[DD-r²SCAN] alpha-quartz O2Si [P3221, trigonal], oxygen–phosphorus defect pair (O_{i}–P_{Si}), net spin 1 μB at charge 0 and 0 μB at charge -1, in a metastable form at charge -1: mass-weighted atomic displacement between the relaxed 0 and -1 charge states = 2.53 amu^½ Å, largest atomic displacement between the 0 and -1 charge states = 0.32 angstrom
[HISS] zinc-blende InP [F-43m, cubic], substitutional manganese on the indium site, net spin 4 μB at charge 0 and 5 μB at charge -1: mass-weighted atomic displacement between the relaxed 0 and -1 charge states = 1.25 amu^½ Å, largest atomic displacement between the 0 and -1 charge states = 0.05 angstrom
[DD-PBE0 on HSE06 geometries] tetragonal O3SrTi [I4/mcm, tetragonal], substitutional nickel on the titanium site, charge -2, spin 1, about C4h symmetry, nucleus: Ti with 6 O at 1.82 to 2.05 Å, 3.85 Å from the atom with the most spin, mean of 6 alike (remark: not checked against measurements; some of the distortion may be the host's own): e²qQ/h of ⁴⁷Ti = -15.7 MHz
[PBEsol ΔSCF on r²SCAN+rVV10 geometries] hydroxylated (001) face of monoclinic-phase HfO2 bearing 7.6 bridging OH groups per square nanometer, C atom (in CHO2; bonded to H and 2 O) of reacted HCOOH (split into CHO2 (on Hf) and H (on O)), coverage 0.95 per nm² (remark: its lab check passed, but had no case like this; other products may be lower; less sure, as electrons probably drifted into a level that the hole pulls down): C 1s core-level binding energy (CLBE, from the surface's pre-adsorption vacuum level, aligned to one measured peak) = 293.48 eV
[r2SCAN] amorphous In-Ga oxide (In:Ga = 1:2), O atom (bonded to 3 In and 1 Ga; to 2 In and 2 Ga without the defect; 3.55 Å from the defect) at an O vacancy (charge 0; the missing O was bonded to 3 Ga; nearest metals Ga at 1.6 Å, Ga at 2.0 Å, Ga at 2.1 Å, In at 3.3 Å and Ga at 3.4 Å) (remark: not checked against measurements; a learned potential made the glass; includes a lasting rearrangement of the glass; with the core hole its sign may differ): initial-state O 1s core-level binding energy shift relative to the O average in the defect-free film = -0.09 eV, initial-state contribution to the O 1s binding energy shift, referenced to the same atom with no defect present = 0.13 eV
[r2SCAN] amorphous In-Ga oxide (In:Ga = 1:5), O atom (bonded to 1 In and 2 Ga; 2.95 Å from the defect) at an O vacancy (charge 0; the missing O was bonded to 1 In and 2 Ga; nearest metals In at 1.4 Å, Ga at 1.5 Å, Ga at 2.5 Å, In at 3.4 Å and Ga at 3.6 Å) (remark: not checked against measurements; a learned potential made the glass; with the core hole its sign may differ): initial-state O 1s core-level binding energy shift relative to the O average in the defect-free film = 0.25 eV, initial-state contribution to the O 1s binding energy shift, referenced to the same atom with no defect present = 0.00 eV
[HSE06 on r²SCAN geometries] non-crystalline In–Ga–Zn oxide with [In]:[Ga]:[Zn] = 4:1:1, In atom (with a share of the trapped electrons; neighbours O at 2.13, 2.18, 2.19, 2.28 and 2.36 Å; nearest metal In at 2.92 Å; 2.16 Å from the defect) at an O vacancy (charge 0; the missing O was bonded to 4 In; nearest metals In at 1.9 Å, In at 2.2 Å, In at 2.3 Å, In at 2.7 Å and In at 3.9 Å) (remark: such values missed their lab check, which had only other elements; a learned potential made the glass): ¹¹⁵In nuclear quadrupole coupling constant (C_Q) = 216 MHz, EFG asymmetry parameter η = 0.48
[r2SCAN] α-Al2O3 [R-3c, rhombohedral], magnesium–chlorine defect pair (Mg_{Al}–Cl_{O}), charge 0: Bader charge of one O atom 4.7 Å from the defect center = -1.67 e, Bader charge of one O atom 5.0 Å from the defect center = -1.67 e